Simulation summary

When ordered Sc0.75Al0.25N in Pm-3m, #221 is calculated with r²SCAN, the calculated electronic band gap is 0.8 eV. When the (100) surface of Ca3Hg2 in P4/mbm (12.6 Å film) is calculated with GGA-PBE, the density of states within about 0.2 eV of the Fermi energy is 0.742 states/eV per atom. We ran GGA-PBEsol on a cuprite Cu2O(111) slab (t_film = 7.3 Å) and found that its CBM depth below vacuum is 4.3 eV. Experiment gives Cu2O (cuprite, Pn-3m) an electron affinity of 3.1 eV (300 K, approximate). We ran GGA-PBE on HfZrTiN3 in C2 and found that its a is 5.489 Å, its lattice constant b is 9.499 Å and its length of lattice vector c is 3.170 Å.